First-principles data

## At1 Br1 Hf2 N2 (C2/c)
r2SCAN+D3(BJ) results
m_h* (harmonic average over directions): 0.463 m0
highest zone-center phonon frequency of the computed cell: 790.3 1/cm
mixing energy relative to HfNAt and HfNBr in the Pmmn structure: -5.599 meV per atom

## intermetallic TiAgAl (P63/mmc)
EAM (force field) results
remark: doubtful: it relaxed to a cell whose proportions differ from the given one's by over 8%
bulk elastic modulus: 97 GPa

## ordered Li2Te0.5Se0.5S2 (C2/m)
PBEsol results
enthalpy of formation: -0.73 eV atom⁻¹

## TiO (P-62m), -1.6% biaxial strain in the (10-10) plane
r2SCAN results
electronic density of states near the Fermi level (within about 0.2 eV): 0.107 states/eV per atom
strain energy: 7.966 meV per atom
average in-plane normal stress (+ tensile, − compressive): -7.834 GPa

## intermetallic MgY2Ag (Fm-3m)
PBEsol+SOC results
enthalpy of formation: -0.16 eV atom⁻¹

## CoAuCu (P3m1)
r2SCAN+rVV10 results
magnetization M: 0.64 μB/atom

## ordered In0.75Al0.25P0.25Sb0.75 (Amm2), at the lattice parameters of In3AlAsSb3
HSE12s results
calculated lowest direct band-gap energy E_dir: 0.350 eV

## AgCuIn2S4 (I-4), at 4 GPa
rev-vdW-DF2 results
calculated lowest direct band-gap energy E_dir: 0.182 eV